Zr2VN2 [C2/m], (110) face, 4.1 Å film; r2SCAN+SOC (remark: doubtful: it includes the strain energy of another functional's geometry); surface energy: 2.52 J/m²
PuRh3 [Pm-3m], (111) face, 11.4 Å film; rev-vdW-DF2 (remark: doubtful: it includes the strain energy of another functional's geometry); surface energy: 2.22 J/m²
Fe5WSi4 [P4/mmm], (110) surface, 3.8 Å film; DFT-HSE06 (remark: doubtful: it includes the strain energy of another functional's geometry); surface energy: 1.61 J/m²
TaW3 [Immm], (010) surface, 4.5 Å film; EAM (force field); surface energy: 2.40 J/m²